monoclinic P21/c Hf0.5Zr0.5O2 co-doped with Sc (3.12%) and P (3.12%) on the cation sublattice (σ = 0, single SQS configuration, Hf15Zr15ScPO64) was studied in r2SCAN meta-GGA (remark: not checked against measurements), where its one third of the trace of the optical dielectric tensor equals 4.62.
Within r2SCAN meta-GGA, monoclinic ZrO2 (P21/c) alloyed with Si at 3.12% of the metal sites (σ = 0, single SQS configuration, Zr31SiO64) (remark: not checked against measurements) is found to have a one third of the trace of the optical dielectric tensor of 4.80.